Calculated properties

NaZr2AsTe2 (R-3m), neutral vacancy on the As sublattice, periodic cell with 24 atoms by HSE06 => electronic density of states near the Fermi level (within about 0.4 eV) 0.315 states/eV per atom
Cu2CdSiS4 (Pmn2_1), Fe-on-Cu substitution, 1 out of 8 by r²SCAN => ΔE_sub 0.80 eV